Calculated properties

LaNi2GeSb (#129), (110) surface plane, film 8.6 angstroms in thickness by TM => average DOS within approximately ±0.2 eV of the Fermi level 0.701 states/eV per atom
La6Co2Pd (#162), (11-20) surface plane, film 7.0 angstroms in thickness by HSE (remark: doubtful: it includes the strain energy of another functional's geometry) => surface formation energy 0.80 J m-2
Hf2Ta2TeSe (#74) by r2SCAN-L (remark: doubtful: it includes the strain energy of another functional's geometry) => ΔHf -0.64 eV/atom
Sr2PtH6 (#64) by GGA-PBEsol => average volume per atom 11.6 Å3/atom
zircon-type gadolinium orthovanadate, Si_O center, 12.5% Si substitution by DD-RSH-CAM => computed energy gap between occupied and unoccupied states 2.007 eV, net μ_spin per cell 16 μB, largest atomic spin magnetic moment 6.991 μB
V2Mn3Al (P4/mmm), (101) surface, 8.2 Å film by SOGGA (remark: doubtful) => work function Φ 3.71 eV
LiTlZnSe2 (#156), In_Tl center, 25% In substitution by HSE => computed largest gap near EF 1.286 eV, computed energy gap between occupied and unoccupied states 1.286 eV
Ba2Zr2O5 (P4/mmm), Ca substituting for Ba (8-fold site), 1 in 8 by r²SCAN => cell parameter a 4.198 Å, unit-cell edge length c 8.171 Å, average distance from the impurity site to the 8 nearest atoms 2.796 Å, change in cell volume per atom -1.979 %
Mn2RuZnN (#123), In_Zn center, 1-in-8 replacement by GGA-PBEsol => cell parameter a 3.775 Å, unit-cell edge length c 4.007 Å, average distance from the impurity site to the 12 nearest atoms 2.774 Å, change in cell volume per atom 0.922 %
plutonium(III) chloride (#176), (0001) surface plane, film 4.2 angstroms in thickness by MVS (remark: doubtful) => work function Φ 4.64 eV
Cd5S4Se (#82) by GGA-PBEsol => bulk modulus B 59 GPa
Rb3KH4 (#221), V_H[0] center (next to 6 Rb), 32-atom supercell, referenced to the pure elements by HSE (remark: doubtful: it includes the strain energy of another functional's geometry) => E_form 1.01 eV